Within MACE-MPA-0 (machine-learned potential), Li2VSe2 (lithium vanadium selenide) in P-4m2 is found to have a shear modulus (Hill average) of 12.75 GPa, a Young's modulus (Hill average) of 33.13 GPa, an elastic constant C11 of 46.16 GPa, an elastic constant C12 of 17.30 GPa, an elastic constant C13 of 19.02 GPa and an elastic constant C33 of 44.95 GPa. intermetallic CoPtCu in P3m1 was studied in EAM (force field), where its shear modulus (Hill average) equals 50.05 GPa, its Young's modulus (Hill average) equals 136.7 GPa, its elastic constant C11 equals 265.8 GPa, its elastic constant C12 equals 144.3 GPa, its elastic constant C13 equals 112.2 GPa and its elastic constant C33 equals 258.4 GPa. In4TeSe2S in P3m1 was studied in PBE+D3(BJ), where its shear modulus (Hill average) equals 14.52 GPa, its Young's modulus (Hill average) equals 36.78 GPa, its elastic constant C11 equals 59.54 GPa, its elastic constant C12 equals 20.41 GPa and its elastic constant C13 equals 13.51 GPa. Mg5STe4 in R3m was studied in PET-MAD-S 1.6 (machine-learned potential), where its shear modulus (Hill average) equals 13.80 GPa, its Young's modulus (Hill average) equals 36.90 GPa, its Poisson's ratio (Hill average) equals 0.337, its longitudinal speed of sound in a polycrystal equals 3.992 km/s, its transverse speed of sound in a polycrystal equals 1.979 km/s and its elastic Debye temperature equals 209.8 K. Within PET-OMat-S (machine-learned potential), intermetallic Sc2HfNbAg4 in Pmm2 is found to have a shear modulus (Hill average) of 27.63 GPa, a Young's modulus (Hill average) of 75.62 GPa, a Poisson's ratio (Hill average) of 0.368, a longitudinal speed of sound in a polycrystal of 3.945 km/s, a transverse speed of sound in a polycrystal of 1.801 km/s and an elastic Debye temperature of 225.3 K. Within SevenNet-0 (machine-learned potential), Ta3Hf2C5 (tantalum hafnium carbide) in C2/m is found to have a shear modulus (Hill average) of 134.7 GPa, a Young's modulus (Hill average) of 351.8 GPa, a Poisson's ratio (Hill average) of 0.306, a longitudinal speed of sound in a polycrystal of 5.943 km/s, a transverse speed of sound in a polycrystal of 3.140 km/s and an elastic Debye temperature of 460.8 K. Within PBEsol, InGaSb2 (indium gallium antimonide) in P3m1 (remark: doubtful) is found to have a shear modulus (Hill average) of 24.12 GPa, a Young's modulus (Hill average) of 61.58 GPa, an elastic constant C11 of 79.73 GPa, an elastic constant C12 of 30.93 GPa, an elastic constant C13 of 23.56 GPa and an elastic constant C33 of 98.45 GPa. B2 YMg in Pm-3m was studied in CHGNet 0.3.0 (machine-learned potential), where its shear modulus (Hill average) equals 8.92 GPa, its Young's modulus (Hill average) equals 25.18 GPa, its elastic constant C11 equals 51.53 GPa, its elastic constant C12 equals 45.09 GPa, its elastic constant C44 equals 17.13 GPa and its Poisson's ratio (Hill average) equals 0.411. When it is measured, the shear modulus is 26.8 GPa (Voigt average from measured stiffnesses), the C11 is 53.3 GPa, the C12 is 36.4 GPa and the C44 is 39 GPa.